Computed values

According to r2SCAN+rVV10, Cs2Pd2Ag in #166 has a calculated band-gap energy of 0.0 eV.
At the DFT (r2SCAN) level, the (110) surface of ScIr7 in #225 shows a work function of 4.7 eV.
At the DFT (r2SCAN) level, NaAu4Ga2 in #14 shows a bulk modulus B of 88 GPa.
At the DFT (r2SCAN) level, the (211) surface of CoPd8 in I4/mmm shows a surface energy γ of 1.8 J/m^2.
At the r2SCAN+U level, PbNi7Al16O32 in Cm shows a cell volume per atom of 10 A^3/atom.
According to r2SCAN+rVV10, paraelectric LiNbO3 in R-3c has a net magnetization of 0.0 μ_B/atom.
According to DFT (r2SCAN), TiV2B4 in #71 has a ΔE_f of -1.0 eV per atom.
According to DFT (r2SCAN), the (310) surface of ordered Hf0.8Zr0.2C in #87 has a molecular CH4 adsorption energy (DFT, r2SCAN) of -0.12 eV.
At the RPBE level, the (10-12) surface of Hf2NbC3 in #164 shows a RPBE adsorption energy of H of -0.189 eV.
At the DFT (r2SCAN) level, MgCdZn2Te4 in I-4 shows a ΔE_f of -0.7 eV per atom.
According to hybrid DFT (HSE06), Zr3SnO8 in #1 has a B (HSE06) of 205 GPa, a modulus of rigidity from HSE06 of 88 GPa and an elastic modulus E at the HSE06 level of 232 GPa.
According to DFT (r2SCAN), MgIn2SnN4 in #121 has a cell volume per atom of 15 A^3/atom.